Simulation summary

Task: estimate the HSE06@PBE result for orthorhombic ordered Sn₀.₂₅Ge₀.₅Si₀.₂₅O₂ (#47) (+2% uniaxial strain along [010], other dimensions held).
Answer: calculated band-gap energy 2.7 eV

Task: estimate the PET-OMAD-S (machine-learned potential) result for hexagonal ZrNbB₄ (#191) (on the lattice of TiNbB4).
Answer: G_VRH 260.8 GPa, isotropic Young's modulus in the Voigt–Reuss–Hill (VRH) scheme 621.6 GPa, single-crystal elastic constant C11 678.8 GPa, single-crystal elastic constant C12 116.8 GPa, single-crystal elastic constant C13 230.7 GPa and single-crystal elastic constant C33 513.5 GPa